Pt$_{3}$Ge(112) contact to yttrium platinum antimonide (110) by r2SCAN+rVV10 with HSE06 band edges (remark: this method failed a lab check: a barrier's change between two metals on one substrate) -> electron barrier height 0.704 eV, hole barrier height -0.0612 eV
Mo$_{3}$Te$_{4}$(10$\bar{1}$1) on a lanthanum hexaboride (111) substrate, fit 2 by r2SCAN+rVV10 -> work of separation W$_{sep}$ 0.772 J/m2, shortest film–substrate distance 2.26 Å, work function of Mo$_{3}$Te$_{4}$ minus that of LaB$_{6}$ 1.14 eV
copper(100) on a cubic cesium lead bromide (100) substrate by r2SCAN+rVV10 -> shortest film–substrate distance 2.59 Å, interfacial dipole energy 0.261 eV
P4/mmm FePt(101) on R-3m KPrTe2(0001) by r2SCAN+rVV10 (remark: this method failed a lab check: work of separation) -> work of separation W$_{sep}$ 0.423 J/m2
scandium monogermanide (010) contact to molybdenum trioxide (100) by r2SCAN+rVV10 with HSE06 band edges (remark: this method failed a lab check: a barrier's change between two metals on one substrate) -> electron barrier height 0.217 eV, hole barrier height 2.99 eV
cubic hafnium oxide (110)/rhombohedral barium titanate (11$\bar{2}$0) junction by r2SCAN+rVV10 with HSE06 band edges -> valence band discontinuity ΔE$_{v}$ (positive if higher in HfO$_{2}$) 0.115 eV, conduction band discontinuity ΔE$_{c}$ (positive if higher in HfO$_{2}$) 1.88 eV
BaAu$_{2}$O$_{4}$(110)/cesium chloride (110) junction by r2SCAN+rVV10 with HSE06 band edges -> valence band discontinuity ΔE$_{v}$ (positive if higher in BaAu$_{2}$O$_{4}$) 1.31 eV, conduction band discontinuity ΔE$_{c}$ (positive if higher in BaAu$_{2}$O$_{4}$) -2.28 eV
NbPd$_{3}$(001) on a praseodymium oxysulfide (01$\bar{1}$1) substrate by r2SCAN+rVV10 -> shortest film–substrate distance 1.98 Å, interfacial dipole energy 1.81 eV
tin selenide/GeBi$_{2}$Te$_{4}$ van der Waals heterostructure by r2SCAN+rVV10 (remark: unreliable, as it has next to no gap) -> interlayer binding energy 19.6 meV Å⁻², interlayer spacing 3.34 Å, interface dipole potential step -0.0720 eV
titanium silicon carbide (0001) on a BaPdS$_{2}$(110) substrate by r2SCAN+rVV10 -> shortest film–substrate distance 2.35 Å, interfacial dipole energy 1.81 eV
carbon monofluoride/ZrSSe van der Waals heterostructure by r2SCAN+rVV10 -> interlayer binding energy 12.8 meV Å⁻², interlayer spacing 3.12 Å, interface dipole potential step -0.0667 eV
copper indium telluride (110)/strontium peroxide (001) junction by r2SCAN+rVV10 with HSE06 band edges -> valence band discontinuity ΔE$_{v}$ (positive if higher in CuInTe$_{2}$) 1.95 eV, conduction band discontinuity ΔE$_{c}$ (positive if higher in CuInTe$_{2}$) -1.92 eV
hexagonal gallium nitride (11$\bar{2}$0) on a cubic boron nitride (110) substrate by r2SCAN+rVV10 -> work of separation W$_{sep}$ 0.742 J/m2, shortest film–substrate distance 1.56 Å, interfacial dipole energy -0.647 eV
diiron boride (101) on a beryllium sulfide (110) substrate by r2SCAN+rVV10 -> shortest film–substrate distance 2.08 Å, interfacial dipole energy -0.528 eV
PtGeSe(010) on a zinc chromite (100) substrate by r2SCAN+rVV10 -> shortest film–substrate distance 2.21 Å, interfacial dipole energy -0.170 eV
hafnium carbide (100) on a neodymium oxytelluride (103) substrate by r2SCAN+rVV10 (remark: this method failed a lab check: work of separation) -> work of separation W$_{sep}$ 1.15 J/m2